At the DFT-r2SCAN level, Ge4 Pb1 Si10 Sn1 (Amm2, No. 38) shows a maximum distance from Pb to its first-shell neighbors of 2.614 Å. At the DFT-HSE06 level, O3 Pb1 Zr1 (P21/m, No. 11) (-2.4% uniaxial strain along [010]) shows a maximum distance from Pb to its first-shell neighbors of 2.320 Å and a mean transverse strain ε_trans of 0.560 %.